Relaxed structures from a DFT study of one impact of a neutral 50 eV Ar atom on Si(100)-(2×1), with one Br on each dimer atom; incident along the normal, aimed at a point 0.1 Å from the highest Si atom, on a line that passes 0.77 Å from Br 2.1 Å above the top and 0.10 Å from Si at the top

They can include metastable forms, forms that only their symmetry keeps from distorting, and reference structures, such as a clean host or a free molecule. Many lattices were held, and may come from another functional. Learned potentials proposed many of the starting structures, and made any amorphous part.

A slab after an impact (15 Br, 32 H and 143 Si atoms, net moment 1 μB), relaxed in r2SCAN with the first 64 atoms held:
190
Lattice="10.8715 10.8715 0 -10.8715 10.8715 0 0 0 27.7" pbc="T T F"
H 0.806 0.806 2.004
H 1.912 1.912 2.004
H -1.914 3.522 2
H 3.524 3.524 2.004
H -0.804 4.632 2
H 4.63 4.63 2.004
H -4.63 6.241 2.004
H 0.804 6.24 2
H 6.242 6.242 2.004
H -3.524 7.348 2.004
H 1.914 7.349 2
H 7.348 7.348 2.004
H -7.35 8.958 2
H -1.912 8.959 2.004
H 3.522 8.958 2
H 8.959 8.959 2.004
H -6.24 10.067 2
H -0.806 10.066 2.004
H 4.632 10.067 2
H 10.066 10.066 2.004
H -4.632 11.676 2
H 0.806 11.677 2.004
H 6.24 11.676 2
H -3.522 12.785 2
H 1.912 12.784 2.004
H 7.349 12.785 2
H -1.914 14.394 2
H 3.524 14.395 2.004
H -0.804 15.503 2
H 4.63 15.502 2.004
H 0.804 17.111 2
H 1.914 18.221 2
Si 0 0 2.927
Si -2.718 2.718 2.927
Si 2.718 2.718 2.927
Si -5.436 5.436 2.927
Si 0 5.436 2.927
Si 5.436 5.436 2.927
Si -8.154 8.154 2.927
Si -2.718 8.154 2.927
Si 2.718 8.154 2.927
Si 8.154 8.154 2.927
Si -5.436 10.872 2.927
Si 0 10.872 2.927
Si 5.436 10.872 2.927
Si -2.718 13.589 2.927
Si 2.718 13.589 2.927
Si 0 16.307 2.927
Si -1.359 1.359 4.286
Si -4.077 4.077 4.286
Si 1.359 4.077 4.286
Si -6.795 6.795 4.286
Si -1.359 6.795 4.286
Si 4.077 6.795 4.286
Si -9.513 9.513 4.286
Si -4.077 9.513 4.286
Si 1.359 9.513 4.286
Si 6.795 9.513 4.286
Si -6.795 12.231 4.286
Si -1.359 12.231 4.286
Si 4.077 12.231 4.286
Si -4.077 14.948 4.286
Si 1.359 14.948 4.286
Si -1.359 17.666 4.286
Si -2.747 5.469 5.625
Si 0.065 8.102 5.598
Si -2.623 10.825 5.6
Si -8.2 10.925 5.593
Si 2.726 10.876 5.62
Si 8.128 10.876 5.623
Si 0 13.593 5.648
Si 5.419 13.602 5.62
Si -2.726 16.327 5.612
Si -0.012 19.029 5.63
Si -0.027 2.748 5.651
Si 2.757 5.388 5.659
Si 5.423 8.149 5.654
Si -5.482 8.18 5.661
Si -5.367 13.455 5.721
Si 2.707 16.32 5.663
Si -6.96 9.522 6.937
Si -1.237 9.475 6.928
Si 1.319 1.363 6.993
Si -1.417 4.117 6.991
Si -4.079 6.841 6.996
Si 1.37 6.77 6.994
Si 4.037 9.514 6.996
Si 9.458 9.489 6.961
Si 1.412 12.249 6.98
Si 6.743 12.222 6.961
Si -6.763 14.854 7.01
Si -1.357 15.008 6.962
Si 4.088 14.953 7.001
Si -4.106 17.619 6.995
Si 1.278 17.638 7.015
Si -3.857 12.092 7.111
Si -5.322 5.352 8.328
Si -0.105 5.526 8.344
Si -2.746 8.3 8.27
Si 0.073 10.875 8.305
Si 5.386 10.885 8.34
Si 10.722 10.93 8.288
Si 8.094 13.576 8.295
Si -2.682 13.692 8.323
Si -2.747 18.987 8.324
Si 2.426 19.2 8.282
Si 2.673 2.703 8.373
Si 2.662 8.177 8.367
Si 2.754 13.602 8.376
Si -5.44 16.231 8.373
Si -0.05 16.324 8.385
Si -3.821 10.338 8.863
Si -6.085 10.286 8.955
Si -1.173 12.422 9.514
Si 1.266 4.122 9.624
Si 4.042 6.771 9.62
Si 6.758 9.495 9.615
Si 9.417 12.265 9.622
Si 1.442 15.047 9.679
Si 1.081 20.485 9.719
Si -1.458 6.913 9.766
Si 1.311 9.524 9.803
Si 4.06 12.214 9.781
Si 6.811 14.846 9.753
Si -4.123 14.87 9.818
Si -1.45 17.643 9.759
Si -6.96 12.231 9.896
Si -7 8.464 10.08
Si -6.214 6.364 10.181
Si -2.609 11.126 10.703
Si -0.153 2.814 10.939
Si 2.649 5.442 10.949
Si 5.404 8.126 10.935
Si 8.118 10.852 10.939
Si 0.097 13.68 10.954
Si -2.721 5.384 11.101
Si -0.108 8.219 11.211
Si 2.697 10.875 11.18
Si -8.526 11.065 11.172
Si 5.409 13.539 11.197
Si -2.784 16.288 11.162
Si 2.799 16.26 11.161
Si -0.076 18.945 11.164
Si -5.467 13.472 11.257
Si -4.651 6.384 11.908
Br -4.508 8.697 11.865
Si -8.12 9.023 12.081
Si -1.526 9.792 12.291
Si 3.942 4.104 12.413
Si 1.342 6.763 12.419
Si 6.677 6.83 12.438
Si 4.097 9.417 12.398
Si 9.396 9.531 12.406
Si -3.906 12.038 12.405
Si 6.825 12.124 12.429
Si 1.341 12.353 12.44
Si -1.285 14.941 12.375
Si 1.072 1.574 12.463
Si -1.4 4.03 12.505
Si 1.549 17.765 12.545
Si 4.008 14.836 12.626
Si -0.493 11.456 13.509
Si -2.197 13.137 13.539
Si 2.101 3.302 13.626
Si 4.858 5.904 13.611
Si 3.168 7.635 13.617
Si 7.585 8.644 13.63
Si 5.872 10.341 13.607
Si 10.282 11.333 13.625
Si 0.472 15.897 13.601
Si 0.412 4.998 13.653
Si 8.587 13.029 13.693
Si -3.5 9.918 13.761
Si 2.135 14.097 13.777
Si 5.105 16.556 13.805
Br -6.967 9.233 14.272
Si 3.213 17.837 14.43
Br -4.364 5.42 15.5
Br -0.172 10.654 15.572
Br -10.671 10.772 15.641
Br 5.289 5.316 15.719
Br -0.206 5.605 15.708
Br 2.708 8.141 15.733
Br 5.291 10.942 15.668
Br -2.85 13.493 15.653
Br -0.289 16.351 15.652
Br 8.051 8.222 15.764
Br 8.251 13.309 15.875
Br 2.464 13.58 15.918
Br 3.052 17.579 16.633

A free molecule (1 Br and 1 Si atoms, net moment 1 μB), relaxed in r2SCAN:
2
pbc="F F F"
Br -0.119 0.678 -0.876
Si 0.119 -0.678 0.876
